DFT results

According to DFT (PBE), ordered Mg<sub>0.5</sub>Zn<sub>0.5</sub>O (space group Pmn2<sub>1</sub>, orthorhombic) (ε = +3% along [010], all other strain components zero) (remark: doubtful) has a directionally averaged hole effective mass (harmonic mean) of 1.014 m_0. According to HSE06 hybrid DFT, ordered Hf<sub>0.25</sub>Zr<sub>0.75</sub>O<sub>2</sub> (space group R-3m, rhombohedral) has a computed minimum vertical band gap of 5.383 eV. According to PET-MAD-S 1.6 (machine-learned potential), aluminum nitride (AlN) (uniaxial [11-20] strain of -1%) has a lowest optical phonon frequency at Γ (imaginary shown as negative) of 245.4 1/cm. At the DFT-LDA level, a free-standing 2D crystal of gallium selenide (GaSe) shows an ionization potential (IP) of 6.06 eV. At the DFT (PBE) level, La<sub>4</sub>TeS<sub>3</sub>O<sub>4</sub> (space group Cm, monoclinic) ((100)-plane biaxial strain: -0.5%) shows a cell parameter a of 6.060 angstrom, a length of lattice vector b of 13.52 angstrom, a cell parameter along the c axis of 6.031 angstrom, a crystallographic density D<sub>x</sub> of 5.668 g/cm³, an average nearest-neighbor distance of 2.351 angstrom and a shortest S–X distance (X in the first shell) of 2.138 angstrom. According to DFT (PBEsol), TaNbO5 (space group Pm) (+2% uniaxial strain along [100], other dimensions held) (remark: doubtful) has a directionally averaged hole effective mass (harmonic mean) of 2.095 m_0. According to DFT (PBE), Hf<sub>2</sub>Zr<sub>2</sub>C<sub>3</sub>N (space group R-3m, rhombohedral) ((10-10)-plane biaxial strain: +1.6%) has a computed band gap E<sub>g</sub> of 0.00 eV. At the rVV10 level, ordered W<sub>0.25</sub>Mo<sub>0.75</sub>Te<sub>2</sub> (space group Pmm2, orthorhombic) ((010)-plane biaxial strain: +2%) shows a cell parameter a of 3.670 angstrom, a length of lattice vector b of 14.07 angstrom, a cell parameter along the c axis of 6.359 angstrom, a crystallographic density D<sub>x</sub> of 7.547 g/cm³, an average nearest-neighbor distance of 2.780 angstrom and a shortest Mo–X distance (X in the first shell) of 2.780 angstrom. At the rigid-ion Morse (force field) level, Ba2TiSnO6 (space group Pmm2) (remark: doubtful) shows an atomic volume of 13.4 Å3/atom. According to DFT (PBE), KLaSn<sub>2</sub>O<sub>6</sub> (space group P4/mmm, tetragonal) ((001)-plane biaxial strain: +0.5%) has a lattice strain Δd/d<sub>0</sub> of the (001) planes of -0.300 %. According to PBE+U, Ba<sub>4</sub>Co<sub>2</sub>Cr<sub>2</sub>O<sub>9</sub> (space group Fmm2, orthorhombic) has a maximum spin magnetic moment on a single atom of 2.900 μB. At the PET-MAD-S 1.6 (machine-learned potential) level, ordered Sc<sub>0.75</sub>In<sub>0.25</sub>N (space group P4/mmm, tetragonal) (uniaxial [100] strain of +1%) shows an atomic volume of 11.7 Å3/atom. According to DFT (PBEsol), ordered Zr<sub>0.5</sub>Hf<sub>0.5</sub>O<sub>2</sub> (space group P4/mmm, tetragonal) (pressure: 10 GPa) has a cell parameter a of 3.531 angstrom, a cell parameter along the c axis of 4.994 angstrom, a crystallographic density D<sub>x</sub> of 8.898 g/cm³, an average nearest-neighbor distance of 2.160 angstrom, a shortest Zr–X distance (X in the first shell) of 2.166 angstrom and a largest Zr–ligand distance in the first coordination shell of 2.166 angstrom. According to DFT (PBE), TiSiC<sub>2</sub> (space group P6<sub>3</sub>mc, hexagonal) (cell parameters taken from ZrSiC<sub>2</sub>) has an average nearest-neighbor distance of 2.006 angstrom and a mean bond length between the Ti site and its 4 nearest neighbours of 2.107 angstrom. At the HSE06 hybrid DFT level, orthorhombic zinc silicon nitride (space group Pna2<sub>1</sub>, orthorhombic) (uniaxial [001] strain of -3%) shows a computed minimum vertical band gap of 5.253 eV. At the PBE+D3(BJ) level, ordered Cd<sub>0.5</sub>Zn<sub>0.5</sub>Ga<sub>2</sub>O<sub>4</sub> (space group C2/m, monoclinic) shows a conduction-band effective mass of 0.18 m_0.